DFT results

Crystal; Space group; Theory; Formation energy per atom [eV atom⁻¹]
Ni₁₅RhZn₄; P4/mmm; r²SCAN; -0.09
Tl₃Ca₂CeSe₆; C2/m; r2SCAN+rVV10; -1.37
Ba₂InAl₄Ge₃; P-4m2; r²SCAN; -0.34
Ba₅Ga₂Bi₅; C2/m; r2SCAN+rVV10; -0.89
AgBi3Te5; C2/m; r2SCAN+rVV10; -0.21
FrPaS₃; Pm-3m; r2SCAN+rVV10; -1.81
ordered Zr₂In₀.₅Al₀.₅C; P-6m2; r²SCAN; -0.79
CrPd₉Bi₂; P4/mmm; r²SCAN; -0.20